With r2SCAN+rVV10, we obtain for one H2O molecule in amorphous SiN:H containing 20 at.% hydrogen (modeled as Si44N62H26) (most stable site in a single supercell, center 2.04 Å from the nearest unperturbed host atom, shortest guest–host distance d(O–H) = 1.95 Å) (remark: not checked against measurements; the glass is a bond-switching model; for the intact gas, which may also react with the glass) a solution energy (from the free gas, negative if bound) of -0.71 eV and a zero-point correction to the solution energy of 0.08 eV.
Calculations on the NbO⁺ + F + 2e⁻ channel in electron ionization of gaseous NbOF with r2SCAN-D4//ωB97X-D3(BJ) (remark: not checked against measurements) yield a thermochemical threshold energy at 0 K of 13.32 eV.
Calculations on gallium-doped wurtzite Al0.75Sc0.25N (16.7% of cation sites) ((0001) thin film, -1% epitaxial strain, one Al28Sc12Ga8N48 SQS supercell, lowest unconstrained path found for ferroelectric switching of 48 f.u.) with HSE06 on r2SCAN+rVV10 geometries (remark: not checked against measurements) yield a switching barrier of 82.6 meV per formula unit.
With r2SCAN+rVV10, we obtain for an unsupported 2-cation-layer (111) slab cleaved from ferroelectric o-Hf0.5Zr0.5O2 (Pca21) (polar c axis, layer-by-layer Hf/Zr ordering, no adsorbates) (remark: this method missed its lab check) a change from the bulk in the spacing between cation layers 1 and 2 (counted from the polarization's positive face) of -0.5 %.
Calculations on amorphous ZrO2 with one added Ru atom (q = 0, cell-to-cell mean) with HSE06 on r2SCAN geometries (remark: not checked against measurements; a learned potential made the glass; an electronic state is unsure) yield a barrier to migrate 10 Å from its lowest site of 2.53 eV.
Calculations on the indium–vacancy complex (InZn–VZn) in wurtzite ZnO (space group P6_3mc) (charge 0, spin 1/2, about C1 symmetry, nucleus: O with 3 Zn at 2.00 to 2.01 Å, with the most spin) with DD-PBE0 on HSE06 geometries yield an isotropic ¹⁷O hyperfine coupling a of -52.8 MHz, an axial ¹⁷O hyperfine coupling b (A∥ = a + 2b) of -125 MHz, a quadrupole coupling eQVzz/h of ¹⁷O of -12.9 MHz and a net spin on the atom (in its Voronoi cell) of 0.848 electrons.
Calculations on the gas-phase dissociative electron attachment e⁻ + WO(OMe)2 → WO(OMe) + OCH3⁻ with B2GP-PLYP-D3(BJ)//ωB97X-D3(BJ) (remark: not checked against measurements) yield a thermochemical threshold energy at 0 K of 3.60 eV.
With ωB97M-V/C-PCM//B3LYP-D4 with no outer waters, we obtain for the aqueous equilibrium [Ga(H2O)6]³⁺ + C2H2O2S²⁻ ⇌ [Ga(C2H2O2S)(H2O)4]⁺ + 2 H2O (ligand, in any protonation state: thioglycolate) (remark: the same calculation in ωB97M-V/SMD missed its lab check) a log10 of the binding constant at 25 °C of 45.3.
Calculations on the transition state of the gas-phase ligand metathesis of CrO2Cl2 with Si2H6 yielding CrH(O)2Cl and SiH3SiH2Cl (reaction path with spin multiplicity 1) with ωB97X-D3(BJ) yield a Si-Cl distance (forming bond) of 2.35 Å and a Si-Cl Mayer bond order (forming bond) of 0.60.
With rev-vdW-DF2, we obtain for breakdown of Mo(CH3)Cl2 already adsorbed on molybdenum (110) into MoCl2* and CH3* a Mo-C distance in the transition state (breaking bond) of 2.87 Å, a magnitude of the transition state's imaginary frequency (rigid slab) of 96 cm-1, a net Bader charge on the adsorbate in the transition state of -1.33 e and a zero-point correction to the forward barrier of -0.02 eV.
With transition-state theory on HSE06-D3(BJ)//r2SCAN+rVV10, we obtain for the reaction O-H* + Ru(EtCp)2 → O-Ru(EtCp)* + EtCpH (Ru(EtCp)2 = bis(ethylcyclopentadienyl)ruthenium) on amorphous InGaZnO4 with 6.9 OH per nm² (1.16 nm² cell, gas at 10 Pa) (remark: r2SCAN+rVV10 missed its lab check on sticking probabilities; crowded by its periodic images; one patch of a glass that a learned potential made; the slab has a lower form) a log10 of the net rate per site in s⁻¹, ignoring competing reactions (150 °C) of -17.0, a log10 of the net rate per site in s⁻¹, ignoring competing reactions (250 °C) of -11.8, a log10 of the net rate per site in s⁻¹, ignoring competing reactions (350 °C) of -9.2 and a log10 of the net rate per site in s⁻¹, ignoring competing reactions (450 °C) of -7.4.
Calculations on Ca-Hf co-doped wurtzite Al0.75Sc0.25N with 2.08% Ca and 2.08% Hf on the cation sites (relaxed lattice parameters and positions (zero stress), one Al34Sc12HfCaN48 SQS, no configurational averaging) with HSE06 yield a static permittivity perpendicular to c (at fixed strain) of 9.10 and a static permittivity along c (at fixed strain) of 12.22.
Calculations on the gas-phase ligand exchange Ta((CH3)3CN)(N(CH3)2)3 + AlH3 → TaH((CH3)3CN)(N(CH3)2)2 + AlH2(N(CH3)2) with PBE0-D3(BJ)//ωB97X-D3(BJ) (remark: not checked against measurements) yield a reaction enthalpy at 298 K of -7.1 kJ/mol.
With transition-state theory on r2SCAN+rVV10, we obtain for the reaction N-H* + MoOF4 → N-MoOF3* + HF on amorphous Si3N4 with 4.3 NH2 and 4.3 NH per 100 Å² of surface (1.16 nm² surface unit cell, gas-phase pressure of 10 Pa) (remark: this method missed its lab check on sticking probabilities; an electron probably moves on adsorption; its edge-sharing tetrahedra may be unusually reactive; one patch of a glass that a learned potential made; the slab has a lower form; with estimated vibrations) a Arrhenius activation energy of the reaction from the adsorbed state (250 °C) of 0.82 eV, a log10 of the prefactor of the reaction from the adsorbed state in s⁻¹ (250 °C) of 14.1 and a log10 of the rate constant of the reaction from the adsorbed state in s⁻¹ (250 °C) of 6.2.
With scalar-relativistic Hartree-Fock, we obtain for an isolated neutral V–Bi atom pair (lowest-lying state found, central collision (b = 0), energy in the centre-of-mass frame) (remark: not checked against measurements) a distance of closest approach (at 1000 eV) of 0.658 Å and a distance of closest approach (at 3000 eV) of 0.4712 Å.
Calculations on free-standing monolayer SnS (puckered) with HSE06 (remark: such values missed their lab check) yield a valence band maximum relative to the vacuum level of -5.21 eV.
Calculations on a rhenium-on-aluminum substitution (ReAl) in wurtzite AlN (space group P6_3mc) (isotropic average, defect density 1e20 cm-3, +2 charge state, 2 unpaired spins, electron-phonon scattering not included) with r2SCAN + T-matrix and Boltzmann transport (remark: this method missed its lab check on dopants that give free carriers; leaves out scattering by the defect's spin or reorientation) yield a lattice thermal conductivity at 300 K (with only the defect's mass change) of 121 W/(m K).
With r²SCAN, we obtain for near-interface Si dangling bond (back bonds: 2 Si, 1 O) in a HfO2/SiO2/Si(001) stack (0.5 Å into the Si from interface 4, the lower (001) face of Si against SiO2, total charge 0, reaction: Si-H + NH3 → Si-NH2 + H2) (remark: one path at one site in one model; not checked against measurements) an energy of the initial state relative to the neutral passivated site alone and NH3 in the gas of -1.52 eV and an energy of the transition state relative to the neutral passivated site alone and NH3 in the gas of 1.18 eV.
Calculations on an O atom (bonded to 2 In and 1 Ga; 3.99 Å from the defect) at an O vacancy (charge 0; the missing O was bonded to 3 In and 1 Zn; nearest metals Zn at 1.6 Å, In at 1.9 Å, In at 2.5 Å, In at 2.9 Å and In at 3.1 Å) in amorphous In-Ga-Zn-O (In:Ga:Zn = 3:1:2) with HSE06 on r2SCAN geometries (remark: such values missed their lab check; a learned potential made the glass; it may ionize in a larger cell) yield a quadrupole coupling C_Q of ¹⁷O of 5.82 MHz.
With transition-state theory on r2SCAN-D4//PBE0-D3(BJ), we obtain for the gas-phase reaction CoCp(chd) + H2 → CoH(chd) + CpH (chd: 1,3-cyclohexadiene) (remark: not checked against measurements; the saddle lies below the separated products; the products need a change of spin; oxidative addition wasn't searched) a log10 of the rate per molecule in s⁻¹ under 100 Pa of the co-reactant (200 °C) of -16.6, a log10 of the rate per molecule in s⁻¹ under 100 Pa of the co-reactant (300 °C) of -13.0 and a log10 of the rate per molecule in s⁻¹ under 100 Pa of the co-reactant (400 °C) of -10.5.
Calculations on aqueous Si–O hydrolysis (cluster: Si(OSiH3)3-OH, model for: SiO2, reagent: H2O, assisting species: H3PO4) (associative attack at 1 molar etchant, with 3 more water molecules included explicitly) with ωB97M-V/SMD//B3LYP-D4 (remark: this method missed its lab check) yield a Gibbs energy barrier at 25 °C (largest rise from the reactants or any minimum reached first) of 79.3 kJ/mol, a log10 of the Eyring rate per bond in s⁻¹ (25 °C, 1 mol/L of etchant) of -1.1 and a log10 of the second-order Eyring rate constant per bond in L mol⁻¹ s⁻¹ (25 °C, dilute limit) of -1.1.
With r2SCAN with HSE06 band edges, we obtain for a tantalum interstitial (Ta_{i}) in diamond cubic Si (space group Fd-3m) (remark: a lower state may be missing) a highest stable charge of 2 e and a lowest stable charge of -1 e.
With CCSD(T)//ωB97X-D3(BJ), we obtain for the gas-phase dissociative ionization e⁻ + GeMe2I2 → GeMe2I⁺ + I + 2 e⁻ (remark: not checked against measurements) a thermochemical threshold energy at 0 K of 9.66 eV.
With HSE06, we obtain for wurtzite GaN with Sc on 16.7% of the cation sites, with the dopants filling adjacent basal planes in turn (stress-free, Ga40Sc8N48 cell) (remark: not checked against measurements) a longitudinal sound speed along c at open circuit of 7.87 km/s.
With LAK on r2SCAN geometries, we obtain for the F-43m SiGe host with tin incorporated at 0.926% of the silicon lattice positions (2.2×10²⁰ cm⁻³) (neutral dopants arranged periodically in an ordered alloy, fixed undoped r2SCAN cell, without spin-orbit interaction) (remark: not checked against measurements) a dopant scattering potential for electrons (rms matrix element times cell volume, between states 0.38 Å⁻¹ apart and 0.00 eV from the band edge) of 23 eV Å³.
With ωB97M-V//ωB97X-D3(BJ), we obtain for the gas-phase electron-impact dissociative ionization ZrF4(C2H4) + e⁻ → C2H4⁺ + ZrF4 + 2e⁻ (remark: not checked against measurements) a thermochemical threshold energy at 0 K of 10.56 eV.
With r²SCAN, we obtain for a boron interstitial (B_{i}) in cubic RuSi (ruthenium silicide) (space group Pm-3m) (most favorable position, B surrounded by 2 Si and 4 Ru atoms) a Bader charge of B of -1.45 e and a Bader volume of B of 9.2 Å³.
Calculations on a Ga atom (bonded to 6 O; to 5 O without the defect; 3.80 Å from the defect) at an O vacancy (charge 0; the missing O was bonded to 3 Ga; nearest metals Ga at 1.7 Å, Ga at 1.9 Å, Ga at 3.1 Å, Ga at 3.2 Å and Ga at 3.7 Å) in amorphous Ga2O3 with LAK on r2SCAN geometries (remark: such values missed their lab check; a learned potential made the glass; includes a lasting rearrangement of the glass) yield a quadrupole coupling C_Q of ⁷¹Ga of 13.4 MHz.
Calculations on Hf(MeCp)2Me(OMe) adsorbed on amorphous SiO2 with 4.1 OH per nm² (molecularly adsorbed at 0.69 per nm²) with r2SCAN+rVV10 (remark: this method missed its lab check; one small patch, and a learned potential made the glass; the surface is metastable, as it has a lower form) yield an adsorption energy (negative if bound) of -1.51 eV.
Calculations on Co growth on Co(0001) by thermal ALD, half-cycle A: CoCl2, half-cycle B: HCHO (doses: 10 Pa for 2 s then 100 Pa for 10 s, with 5 s purges) with a mean-field microkinetic model on rev-vdW-DF2 (worse than guessing on published processes) (remark: this model missed its lab check; growth may be false or begin too cold, as the functionals may put it too far downhill; may miss an oxide, with no Hubbard U; saturation is unsure, as dense layers rebuild the surface; no growth of Co; that may be false, as this functional puts deposition too far uphill; growth may be false, as a reactant would probably just condense) yield a net Co growth per cycle (100 °C) of 0.00 atoms/nm² and a net Co growth per cycle (200 °C) of 0.0065 atoms/nm².
With r2SCAN-D4//ωB97X-D3(BJ), we obtain for the gas-phase DEA reaction TiCl4(OH2) + e⁻ → TiCl3(OH2)⁻ + Cl (remark: not checked against measurements) a thermochemical threshold energy at 0 K of 2.11 eV.
Calculations on the reaction [C6H5N]H* + SiH3(NiPr2) → [C6H5N]SiH3* + HNiPr2 (SiH3(NiPr2) = (diisopropylamino)silane) at a full inhibitor layer of aniline (bound by aniline → C6H6N* + ½ H2; 5.4 per nm²), less one molecule per cell, on bare Cu(111) (1.48 nm² cell, gas at 10 Pa) with transition-state theory on optB88-vdW//r2SCAN+rVV10 (remark: not checked against measurements; a higher saddle may lie on the way; an unconfirmed saddle; other bonds change too; with estimated vibrations) yield a Arrhenius activation energy of the reaction from the adsorbed state (250 °C) of 1.90 eV, a log10 of the rate constant of the reaction from the adsorbed state in s⁻¹ (250 °C) of -5.9, a log10 of the reverse rate constant in s⁻¹ (250 °C) of 8.9 and a log10 of the reaction probability per collision (250 °C) of -19.2.